LDA run on CuPt4Sn (space group #12), (100) face, 8.8 Å film finished: computed band gap = 0.00 eV
r2SCAN run on RuNi4Al5 (space group P4/mmm) finished: lattice constant a = 2.918 Å, lattice constant c = 14.21 Å
PET-OMat-S (machine-learned potential) run on thallium nickelate (space group #62), (001) face, 10.4 Å film finished: surface energy = 0.89 J/m2
PBEsol run on CoHfO6Sr2 (space group #139) finished: density of states within about 0.4 eV of the Fermi level = 0.364 states/eV per atom, spin polarisation near the Fermi level = -76.18 %, largest spin moment on one atom = 0.723 μB